According to r2SCAN+rVV10, a vertical In2Se3-oct/GaSe heterostructure of monolayers has a binding energy of 12.5 meV/Å², a spacing of 3.50 Å and an interface dipole of 0.161 eV.

At the r2SCAN+rVV10 with HSE06 band edges level, hexagonal ZnS (0001)A [4H polytype]/tetragonal BaTe$_{3}$ (100) shows a valence offset (film less substrate) of -0.736 eV and a conduction offset (film less substrate) of 1.32 eV.

At the r2SCAN+rVV10 with HSE06 band edges level, monoclinic Y$_{2}$GeO$_{5}$ (10$\bar{1}$)/monoclinic ZrO$_{2}$ (11$\bar{1}$) shows a valence offset (film less substrate) of -0.485 eV and a conduction offset (film less substrate) of 0.175 eV.

At the r2SCAN meta-GGA level, SiO$_{2}$ with an AlW overlayer (remark: a learned potential made the glass) shows an effective work function of 3.98 eV, a work function of the parted electrode of 4.27 eV and a unrelaxed work of separation of 0.782 J/m².

According to r2SCAN+rVV10, the interface between Ru (0001) and X1 oxyorthosilicate-type La$_{2}$SiO$_{5}$ (100) (remark: this method failed a lab check: a work of adhesion's change between two substrates) has a work of separation of 1.09 J/m², a work of adhesion (at most twice the metal's surface energy) of 1.09 J/m² and a contact angle of 132 degrees.

According to HSE06 with r2SCAN's spin-orbit shift, a vertical BiI$_{3}$/phosphorene heterostructure of monolayers has a theoretical lower sheet's gap of 1.55 eV and a theoretical upper sheet's gap of 2.16 eV.

According to HSE06 + spin-orbit coupling, the In$_{x}$Al$_{1-x}$N (x = 0.1875)/In$_{x}$Ga$_{1-x}$N (x = 0.125) heterojunction, pseudomorphic on ZnO(10$\bar{1}$0) has an electron barrier from the first layer into the second of -0.549 eV, a theoretical first layer's gap of 3.57 eV and a theoretical second layer's gap of 2.75 eV.

According to r2SCAN+rVV10, tetragonal InBi (102) on 4H SiC (11$\bar{2}$0) has a shortest distance across of 2.22 Å and an interface dipole of -0.821 eV.

According to r2SCAN+rVV10, P-3m1 La2O2Se(0001) on Fm-3m HfO2(111) has a work of separation of 1.67 J/m², a shortest distance across of 2.08 Å and an interface dipole of -1.51 eV.

At the r2SCAN+rVV10 level, Pnma TiSi(110) on I-42d AgAlTe2(110) shows a shortest distance across of 2.50 Å and an interface dipole of -0.510 eV.

At the r2SCAN+rVV10 with HSE06 band edges level, the interface between Nb (110) and HfO$_{2}$ (001) (baddeleyite type) shows an electron barrier of 1.40 eV.

According to HSE06 hybrid DFT, Ga$_{4}$AlAs$_{5}$ in R3m, No. 160 has a theoretical band gap of 1.59 eV. Measurements on Al0.2Ga0.8As (alloy, F-43m) find a band gap of 1.76 eV (film, low temperature, -400 mV bias, photocurrent onset).

According to r2SCAN+rVV10, tetragonal Sr$_{2}$ZnN$_{2}$ (001) on cubic Si (100) has a shortest distance across of 1.73 Å and an interface dipole of -3.57 eV.

At the r2SCAN+rVV10 level, orthorhombic RbO (001) on cubic BAs (110) shows a work of separation of 0.450 J/m², a shortest distance across of 3.50 Å and an interface dipole of -3.32 eV.

At the r2SCAN+rVV10 with HSE06 band edges level, a film of tetragonal RuO$_{2}$ (100) on rhombohedral BaTiO$_{3}$ (11$\bar{2}$0) (remark: this method failed a lab check: a barrier's change between two metals on one substrate) shows an electron barrier of 1.37 eV and a hole barrier of 2.30 eV.

At the r2SCAN with HSE06 band edges level, the Zn/SiGe (100) contact shows an electron barrier of 0.720 eV and a hole barrier of 0.314 eV.

According to r2SCAN+rVV10, hexagonal Mg (0001) on cubic Ge (110), lattice match 4 has a shortest distance across of 2.62 Å and an interface dipole of -0.813 eV.

According to HSE06 with r2SCAN's spin-orbit shift, a vertical InOBr/WSSe heterostructure of monolayers has a theoretical lower sheet's gap of 1.90 eV and a theoretical upper sheet's gap of 3.65 eV.

At the r2SCAN+rVV10 with HSE06 band edges level, C2/c Y2SiO5(10-1) on P42/mnm SnO2(110) shows a valence offset (film less substrate) of 0.208 eV and a conduction offset (film less substrate) of 3.92 eV.

At the r2SCAN+rVV10 level, Fm-3m HfN(100) on I-43d Bi4Ge3O12(100) shows a shortest distance across of 1.91 Å.

According to r2SCAN+rVV10 with HSE06 band edges, cubic BP (100)/cubic AgCl (100), lattice match 2 has a valence offset (film less substrate) of 1.12 eV and a conduction offset (film less substrate) of 0.715 eV.

According to r2SCAN meta-GGA, ZnSc2Se4 in Fd-3m has a net moment of 0.00 μB/atom.

At the r2SCAN+rVV10 with HSE06 band edges level, WSSe on BiOBr shows an electron barrier from the lower sheet into the upper of 1.52 eV.

At the r2SCAN+rVV10 level, orthorhombic HfSi$_{2}$ (021) on TiSi$_{2}$ (001) (Fddd), lattice match 4 shows a work of separation of 2.57 J/m², a shortest distance across of 2.32 Å and a contact potential of 1.19 eV.

According to r2SCAN+rVV10, orthorhombic Ag$_{2}$SO$_{4}$ (011) on rhombohedral NaHoS$_{2}$ (10$\bar{1}$4) has a work of separation of 0.985 J/m², a shortest distance across of 2.20 Å and an interface dipole of 0.651 eV.

According to r2SCAN meta-GGA, AgBC$_{4}$N$_{4}$ (silver tetracyanoborate) in P$\bar{4}$3m, No. 215 has a net moment of 0.00 μB/atom.

According to r2SCAN+rVV10 with HSE06 band edges, I-42d CuAlS2(110) on Fm-3m BaF2(111), fit 2 has a valence offset (film less substrate) of 4.58 eV and a conduction offset (film less substrate) of -1.12 eV.

At the r2SCAN+rVV10 level, a vertical MgAl$_{2}$Se$_{4}$/BiITe heterostructure of monolayers shows a binding energy of 11.1 meV/Å², a spacing of 3.69 Å and an interface dipole of -0.0737 eV.

According to r2SCAN+rVV10 with HSE06 band edges, I4/mcm Ir3Si(001) on R3c BiAlO3(11-20) (remark: this method failed a lab check: a barrier's change between two metals on one substrate) has an electron barrier of 0.803 eV and a hole barrier of 2.88 eV.

According to r2SCAN+rVV10 with HSE06 band edges, monoclinic GeS$_{2}$ (001)/orthorhombic BaH$_{2}$ (001) has a valence offset (film less substrate) of -1.51 eV and a conduction offset (film less substrate) of -1.94 eV.

At the r2SCAN+rVV10 with HSE06 band edges level, Fm-3m Cu(111) on P63/mmc GaSe(0001) (remark: this method failed a lab check: a barrier's change between two metals on one substrate) shows an electron barrier of 0.438 eV and a hole barrier of 1.36 eV. Experimentally, Cu on GaSe has a Schottky barrier for holes of 0.68 eV (single crystal, internal photoemission).

At the r2SCAN+rVV10 level, P-62m TaN(10-11) on C2/m Ni3Sn4(100) shows a shortest distance across of 1.88 Å and a contact potential of -0.298 eV.